DFT results

GaBP₂ (space group R3m) was studied in PET-OMat-S+D3(BJ) (machine-learned potential) (remark: without LO-TO splitting), where its top optical phonon equals 724 cm⁻¹.

A 2D sheet of Ta₄MoS₁₀ (+1.6% biaxial strain in its plane) was studied in DFT (LDA), where its work function equals 6.22 eV.

RbCu3HfSe4 (space group P-43m) was studied in DFT-PBEsol, where its lattice constant a equals 6.205 Å, its density equals 5.356 g/cm³ and its mean distance to the nearest neighbour equals 2.551 Å.

TiSn₃S₃Se₅ (space group P3m1) (-0.5% biaxial strain in the (0001) plane) was studied in DFT-r2SCAN (remark: doubtful: the k-points may have missed a band edge, or a crossing of bands), where its hole mass (harmonic mean over directions) equals 0.430 m_e.

A 2D sheet of TlP was studied in WC, where its work function equals 5.33 eV.

Within SevenNet-0 (machine-learned potential), ordered Mg₂Hf₀.₅Ti₀.₅O₄ (space group P222₁) (+2.4% biaxial strain in the (001) plane) is found to have an energy relative to the unstrained cell of 7.507 meV/atom and a mean in-plane stress, positive in tension of 4.247 GPa.

RbSr₃AsSe₂ (space group P4/mmm) was studied in vdW-DF-cx, where its lowest optical phonon at the zone centre (negative if imaginary) equals 25.27 cm⁻¹.

Within DFT (LDA), rock-salt CaO (space group Fm3̄m) is found to have an energy of formation of -3.37 eV per atom. Experimentally, CaO (Fm-3m) has a formation enthalpy of -634.9 kJ/mol, or -3.29 eV/atom (cubic, 298 K).